Simulation summary

| Formula | Symmetry | System | Functional | Remark | Result |
|---|---|---|---|---|---|
| NEt3 adsorbed on W(110), with half a layer of O in threefold hollows (2×1) | - | coverage 0.88 per nm², intact | vdW-DF2 | not checked against measurements | adsorption energy, defined as E(adsorbate/surface) − E(surface) − E(free adsorbate) -0.65 eV |
| gaseous Ta(NEt)H3 | - | name: (ethylimido)trihydridotantalum | ωB97M-V without VV10//ωB97X-D3(BJ) | not checked against measurements | mean static electronic polarizability volume α′ 12.0 Å3 |
| insertion channel of the gas-phase SiHCl + SiH(CH₃)₃ reaction leading to CH₃Si(CH₃)₂SiH₂Cl | - | - | CCSD(T)//ωB97X-D3(BJ) | - | ΔH of reaction at 298 K -184.0 kJ/mol |
| α-Ga₂O₃ | R-3c, No. 167 | F interstitial | HSE06 hybrid DFT | a lower state may be missing; a further charge may be stable; this method missed its lab check | maximum stable charge state 3 e; minimum stable charge state -1 e |
| the aqueous equilibrium [Bi(NH3)2(H2O)6]³⁺ + NH3 ⇌ [Bi(NH3)3(H2O)3]³⁺ + 3 H2O | - | - | r2SCAN-D4/SMD//B3LYP-D4 with no outer waters | the same calculation in ωB97M-V/SMD missed its lab check; the method's mean absolute error on like measurements is 8.8 log units | log10 of the association constant at 25 °C 4.5 |
| cleavage of chlorine from surface-bound SiH₂Cl, with SiH₂ and Cl both staying adsorbed, on tetragonal WSi₂(112) terminated by silicon | - | - | rev-vdW-DF2 | - | Si-Cl bond length in the transition state (breaking bond) 2.36 Å; absolute value of the transition-state imaginary frequency, frozen slab 76 cm^-1; Q_ads^TS (Bader, net) -0.32 e; ΔZPE‡ (forward) -0.02 eV |
| the aqueous cleavage of the Si-H bond of Si(SiH3)2(OH)-H (a cluster model of silicon) by HF | - | 3 further explicit waters, etchant at 1 mol/L, associative path | ωB97M-V/C-PCM//B3LYP-D4 | this method missed its lab check; in ωB97M-V/SMD it lies below a neighboring minimum, so is no barrier from that side | G(TS1) − ΣG(isolated reactants) at 25 °C (Si–F bond formation and 2 H transfers) 66.1 kJ/mol |
| bare Mo(110) versus methylated amorphous SiO2 (a model of SiOCH), with 2.8 Si-CH3 and 1.4 OH per nm² | - | initial uptake of bis(ethylcyclopentadienyl)ruthenium after the inhibitor acetylacetone (enol) (100 Pa; a layer with a one-molecule gap in each cell wherever it stays), precursor at 10 Pa | transition-state theory on r2SCAN+rVV10 (no better than guessing on published processes) | this method missed its lab check on sticking probabilities; first steps on ideal surfaces, not a film's selectivity; one patch of a glass that a learned potential made; the limits are for a further step that takes 1 s or no time; the slab may have a lower form; this approach missed its lab check on selectivity; uptake on Mo(110) may be too high; uptake on SiOCH may be too high | log10 uptake-rate ratio, Mo(110) over SiOCH, at 150 °C (lower bound) 7.1; upper limit of log10(R_Mo(110)/R_SiOCH) for uptake at 150 °C 11.0 |
| a Ge dangling bond (backed by two Ge and one Si) near the interface of SiO2 on relaxed Si0.25Ge0.75(001) | - | 0.5 Å into the Si0.25Ge0.75 from interface 2 | TASK | one site in one model; the same calculation in HSE06 failed its lab check on Si and SiC | Et − Ev (0/-1), Si₀.₂₅Ge₀.₇₅ 0.22 eV |
| free Ge⁰ atom | - | lowest spin-unrestricted state found | scalar-relativistic r2SCAN | - | net number of unpaired spins 2; highest occupied orbital energy -4.69 eV |
| C | Fd-3m | Ru on C's site, neutral | PBEsol (partly with r2SCAN force constants) + T-matrix and Boltzmann transport | the same calculation in r2SCAN missed its lab check; from a small supercell, whose images affect the defect strongly | κ_lat(300 K) at a defect concentration of 1×10¹⁷ cm⁻³ 2280 W/(m·K); 300 K lattice thermal conductivity at a defect density of 1E18 cm-3 2140 W/(m·K); κL at room temperature with 1 × 10¹⁹ defects/cm³ 1530 W/(m·K); lattice contribution to the thermal conductivity at room temperature with 1 × 10²⁰ defects per cm³ 537 W/(m·K) |
| transfer of one hydrogen atom from adsorbed Mo(OH) to the Mo/N-terminated β-Mo₂N(001) surface to leave adsorbed MoO | - | - | rev-vdW-DF2 | - | O-H bond length in the transition state (breaking bond) 1.33 Å; absolute value of the transition-state imaginary frequency, frozen slab 1277 cm^-1; Q_ads^TS (Bader, net) -0.11 e; ΔZPE‡ (forward) -0.09 eV |
| gaseous Hf(NMe2)4(PMe3) | - | - | PBE0-D3(BJ) | - | total dipole moment 3.73 D; HOMO energy level -5.14 eV; theoretical HOMO–LUMO gap 4.77 eV; zero-point energy (ZPE) 1151.7 kJ/mol; molar entropy under standard conditions of pressure, 298 K 763 J/(mol K); harmonic ν̃ of the most intense IR band 2949 cm^-1 |
| HfO2/SiO2 on Si(001) (model 2) | - | O atom (bonded to 2 Si at 1.60 to 1.61 Å with an angle of 140°; 1.9 Å into the amorphous SiO2 from the SiO2/HfO2 interface nearest the channel's upper face) in a stack | r2SCAN ΔSCF on HSE06 geometries | atoms' shifts narrowly missed their lab check; one small model of the interface | shift in oxygen 1s binding energy from the average for atoms inside the amorphous SiO₂ layer atop the channel 0.17 eV |
| single Re adatom at an A-type step on Re(0001) | - | - | DFT (PBEsol) | - | relative energy of the lower-edge step site (terrace = 0) -1.215 eV |
| an isolated pair of neutral S and As atoms | - | lowest electronic state found, the interaction energy over the bare nuclei's repulsion | scalar-relativistic r2SCAN | not checked against measurements | V(r)/[Z₁Z₂e²/(4πε₀r)] at a separation of 1.8 Å -0.000746; V(r)/[Z₁Z₂e²/(4πε₀r)] at a separation of 2 Å -0.00107 |
| the gas-phase dissociative ionization e⁻ + SeH(OEt) → SeH + OEt⁺ (rearranged) + 2 e⁻ | - | - | ωB97M-V//ωB97X-D3(BJ) | not checked against measurements | 0 K thermochemical threshold energy 8.34 eV |
| metathesis reaction HfI₄ + AlH(CH₃)₂ → HfHI₃ + Al(CH₃)₂I in the gas phase | - | - | PW6B95-D3(BJ)//ωB97X-D3(BJ) | not checked against measurements | ΔH of reaction at 298 K 34.2 kJ/mol |
| Ta(110) with 0.8 Cl per nm² on its terrace | - | etch step *TaCl3 + *Cl → TaCl4(g) (the Ta is an adatom, and takes Cl from the terrace), 1.23 nm² cell | transition-state theory on RPBE//r2SCAN+rVV10 | not checked against measurements; a higher saddle may lie on the way; its electronic state is in doubt; the products lie above the transition state | lg(k/s⁻¹) for passage over the barrier at 25 °C 2.2; lg(k/s⁻¹) for passage over the barrier at 250 °C 6.8; lg(k/s⁻¹) for passage over the barrier at 600 °C 9.3 |
| Ru(acac)3 on Ru(0001) precovered with 5.0 × 10¹⁴ O atoms/cm² | - | 1.59 nm² cell, acac: acetylacetonate | rev-vdW-DF2 | - | shortest H–Ru bond length between adsorbate and surface 1.90 Å; shortest C–Ru bond length between adsorbate and surface 2.17 Å; shortest O–Ru bond length between adsorbate and surface 2.01 Å; longest C-H bond length in the adsorbate 1.16 Å; max. C-C bond length (adsorbate) 1.52 Å; longest Ru-O bond length in the adsorbate 2.09 Å |
| nitrogen substituting for oxygen in amorphous indium gallium zinc oxide (In:Ga:Zn = 1:2:1) | - | at an O site originally bonded to Zn at 1.99 Å, In at 2.16 Å, Ga at 2.18 Å, In at 2.23 Å, Fermi level at the conduction band minimum, against ½N2 and ½O2 | HISS | a learned potential made the glass; not checked against measurements, and a related check on crystals missed; one site in one model | ΔEf (charge +1) 7.40 eV; ΔEf (charge -1) 3.78 eV |
| C₂H₅* dissociation to CH₃CH* + H* on the (110) face of the γ phase of TiAl, Al-terminated | - | - | harmonic transition-state theory on RPBE//rev-vdW-DF2 | - | log10 of the forward rate coefficient in s⁻¹ at 200 °C 1.4; log10 of the forward rate coefficient in s⁻¹ at 300 °C 3.3; log10 of the forward rate coefficient in s⁻¹ at 400 °C 4.6; log10 of the reverse rate constant in s⁻¹ at 300 °C, per site at unit coverages 2.9 |
| amorphous indium-zinc oxide (5:1 In:Zn) | - | O atom (bonded to 3 In; 2.73 Å from the defect) at an O vacancy holding one H (charge +1; as H on metal; the missing O was bonded to 3 In; nearest metals In at 2.1 Å, In at 2.3 Å, In at 2.5 Å, In at 3.1 Å and In at 3.2 Å) | HSE06 on r2SCAN geometries | such values missed their lab check; a learned potential made the glass | ¹⁷O quadrupolar coupling constant C_Q 4.23 MHz |
| ZnO (space group P63mc) doped with 1.2×10²¹ cm⁻³ Sb (2.78% of the Zn sublattice) | - | periodic array of neutral dopants, at the undoped r2SCAN lattice, site symmetry 3m, no spin-orbit coupling | r2SCAN meta-GGA | not checked against measurements; another form is close in energy, and other methods may prefer it; one dopant per cell can't show mixed charge states | number of free electrons per dopant atom 1 |
| polar orthorhombic Hf₀.₅Zr₀.₅O₂ whose cation sites are 6.25% Gd and 6.25% Sc, with 3.12% of the O sites vacant to compensate | - | stress-free, one quasi-random Hf14Zr14Gd2Sc2O62 cell, single domain, axis 1 the long one and 3 along the polarization as counted from fluorite | HSE06 hybrid DFT | not checked against measurements; the polar phase is strongly distorted | piezoelectric constant e31 0.21 C/m2; piezoelectric constant e32 -0.52 C/m2; piezoelectric constant e15 0.21 C/m2; piezoelectric constant e24 0.82 C/m2 |
| N2H4 adsorbed on Ni(111) | - | - | rev-vdW-DF2 | this method missed its lab check on binding energies | harmonic-oscillator adsorption free energy at 10 Pa, 200 °C 0.00 eV; harmonic-oscillator adsorption free energy at 10 Pa, 300 °C 0.26 eV; harmonic-oscillator adsorption free energy at 10 Pa, 400 °C 0.51 eV |
| SiHCH₃(a) → SiCH₃(a) + H(a) on the Si-terminated (110) face of Mo₃Si | - | - | optB88-vdW//rev-vdW-DF2 | the same calculation in rev-vdW-DF2 missed its lab check; the top lies below the separated reactants or products | activation energy from the adsorbed reactant 0.22 eV |
| Si dangling bond back-bonded to two Si and one O near the HfO₂/Si(001) interface | - | 0.4 Å into the Si from interface 1, the upper (001) face of Si against HfO2, total charge +1, reaction: Si-H + H on an anion → bare Si + H2 | HISS | one path at one site in one model; the end was held apart, and is no minimum; a doubtful saddle; no saddle lies above both ends; more than one step, with one saddle converged; the same calculation in HSE06 missed its lab check | reverse activation energy 0.00 eV |
| amorphous HfO₂ surface with an OH density of 6.7 nm⁻² | - | hexanethiol adsorbed, 1.19 nm² cell | transition-state theory on r2SCAN+rVV10 | not checked against measurements; one patch of a glass that a learned potential made | activation energy for molecular desorption from the Arrhenius equation at 250 °C 1.13 eV; log10 of the desorption prefactor of the molecularly adsorbed species in s⁻¹ at 250 °C 18.2; log10 of the molecular desorption rate constant in s⁻¹ at 150 °C 4.6; log10 of the molecular desorption rate constant in s⁻¹ at 250 °C 7.2; log10 of the molecular desorption rate constant in s⁻¹ at 350 °C 9.0; log10 of the molecular desorption rate constant in s⁻¹ at 450 °C 10.2 |
| a-In–Ga–Zn–O with cation ratio In:Ga:Zn = 2:1:2 | - | In atom (neighbours O at 2.06, 2.06, 2.20, 2.23 and 2.28 Å; nearest metal Zn at 2.98 Å; 7.25 Å from the defect) at an O vacancy holding one H (charge 0; as H on metal; the missing O was bonded to 2 In and 2 Zn; nearest metals Zn at 1.9 Å, In at 2.1 Å, In at 2.3 Å, Zn at 2.4 Å and Ga at 2.7 Å) | r2SCAN meta-GGA | a learned potential made the glass; it may ionize in a larger cell; this form is never the stable one in HSE06 | local s spin magnetization inside the PAW sphere 0.003 electrons; on-site p spin magnetisation within the PAW radius 0.001 electrons; d-orbital spin population in the atom's PAW sphere 0.000 electrons |
| (Lu, Nb) co-doped monoclinic Hf₀.₅Zr₀.₅O₂ (P21/c) with 12.5% Lu and 12.5% Nb on the cation sites | - | stress-free, one quasi-random Hf12Zr12Lu4Nb4O64 cell | r2SCAN+rVV10 | - | effective coordination number (ECN) of Lu 6.7; average bond length of Lu 2.214 Å; effective coordination number (ECN) of Hf 6.7; average bond length of Hf 2.129 Å; effective coordination number (ECN) of Zr 6.7; average bond length of Zr 2.138 Å |
| the reaction CH2CHC* + O* → CHCHC* + OH* on Ir(111) | - | - | rev-vdW-DF2 | - | C-H bond length in the transition state (breaking bond) 1.37 Å; H-O bond length in the transition state (forming bond) 1.25 Å; absolute value of the transition-state imaginary frequency, frozen slab 1497 cm^-1; Q_ads^TS (Bader, net) -0.99 e; ΔZPE‡ (forward) -0.15 eV |